- bare Cu(110), reaction MoCl5 → MoCl5* (between the inhibitors) at a full inhibitor layer of aniline (bound by aniline → C6H6N* + ½ H2; 3.7 per nm²), 1.08 nm² cell, gas at 10 Pa: transition-state theory on r²SCAN+rVV10 (remark: not checked against measurements; each molecule is taken to wait as the bound ion; from a constrained structure, not a true saddle; the adsorbed precursor is ionized, so this holds only at about one per cell; the top may be a constrained point on the way into the layer; with estimated vibrations) Arrhenius E_a of the reaction from the adsorbed state at 400 °C 0.40 eV, log10 A (s⁻¹), reaction from the adsorbed state, 400 °C 12.2, lg(k/s⁻¹) for the reaction starting from the adsorbed state, 400 °C 9.2, log10 of the forward rate per site in s⁻¹ at 400 °C, ignoring the reverse reaction 4.1